First-principles data

ordered Ga₀.₂Al₀.₈P (space group #8), +2% (001) biaxial strain, out-of-plane dimension fixed by PET-OMAD-S+D3(BJ) (machine-learned potential) => strain energy Es 9.642 meV atom⁻¹, average in-plane normal stress (+ tensile, − compressive) 3.720 GPa
ordered Sn₀.₁₂₅Ge₀.₁₂₅Si₀.₇₅ (space group #8), ordered, space group Cm, 50% unlike pairs by PBE => ΔEf 0.08 eV per atom
CoNi3Si8 (space group Pm-3m) by PBE (remark: doubtful) => density of states within about 0.4 eV of the Fermi energy 0.181 states/eV per atom
Sr2GeCrO6 (space group P-3m1) by BLYP => density of states within about 0.2 eV of the Fermi energy 0.470 states/eV per atom, degree of spin polarisation around EF 100 %, largest local spin magnetic moment μ_spin 1.892 μ_B
ordered W₀.₁₂₅Mo₀.₈₇₅N (space group #156), +1% (0001) biaxial strain, out-of-plane dimension fixed by r2SCAN (remark: doubtful) => strain energy Es 4.644 meV atom⁻¹
MoNbN2 (space group P-6m2) by PBE => ΔEf -0.61 eV per atom
CoPd₃ (space group #194) by r2SCAN => mean atomic volume 14.2 Å³ per atom
PbSi₄ (space group #119) by LDA (remark: doubtful: it includes the strain energy of another functional's geometry) => ΔEf 0.27 eV per atom